PBE+D3 gives Ag substituting for Sn (site 2 of 2) in a sheet of CdSn3O4 (16.7% Ag) (remark: doubtful) an electron work function of 4.86 eV.

DFT-PBE predicts that an ordered Hf0.5Zr0.5Se2(100) slab (space group I-4m2) (5.3 Å slab) (remark: doubtful: it includes the strain energy of another functional's geometry) has a specific surface energy of 0.15 J m-2.

PET-OMat-S (machine-learned potential) predicts that ordered In0.125Ga0.125Al0.75 (space group Immm) has a VRH shear modulus G of 18.83 GPa, a VRH Young's modulus of 51.12 GPa, a highest zone-center phonon frequency of the computed cell of 269.8 cm⁻¹ and a mixing enthalpy with respect to Cmmm GaAl3 and Cmmm InAl3 of 3.737 meV/atom.

DFT-r2SCAN gives a NiPdGeSi(010) slab (space group Pmn21) (17.2 Å slab) an electronic density of states near the Fermi level (within about 0.2 eV) of 0.400 states/eV per atom.

DFT-PBEsol predicts that the (010) surface of CuAuTe (space group Cmcm) (17.7 Å film) has an electron work function of 4.30 eV.

PET-OMat-S (machine-learned potential) gives the (100) surface of MgCoO2 (space group Pmn21) (8.2 Å film) (remark: not the ground state) a specific surface energy of 1.12 J m-2.

DFT-PBEsol predicts that a rock-salt indium nitride(001) slab (space group Fm-3m) (9.3 Å slab) has a mean NN distance of 2.302 angstrom, a film thickness t from the outermost nuclear positions of 6.939 angstrom and a shortest interatomic distance of 2.298 angstrom.

DFT-PBEsol predicts that a CuAg2Co(010) slab (space group C2/m) (5.4 Å slab) has an electron work function of 4.35 eV.

DFT-PBEsol gives ordered In0.5Ga0.25Al0.25P (space group I-4) a length of lattice vector a of 5.669 angstrom and a lattice parameter c of 11.27 angstrom.

DFT-PBEsol gives a neutral vacant Al site (next to 10 Al and 2 Co) in Al5Co (space group P2/m) (supercell size: 36 atoms) an electronic density of states near the Fermi level (within about 0.4 eV) of 0.438 states/eV per atom.

DFT-PBEsol predicts that SnNa4O3 (space group Cc) has a length of lattice vector a of 5.807 angstrom, a cell parameter along the b axis of 16.63 angstrom, a lattice parameter c of 5.875 angstrom, a crystal density of 3.223 g/cc, a mean NN distance of 2.173 angstrom and an interaxial angle β in the conventional cell of 110.0 °.

DFT-PBEsol predicts that an Al2NiCo(110) slab (space group P4/mmm) (8.0 Å slab) has a specific surface energy of 2.05 J m-2.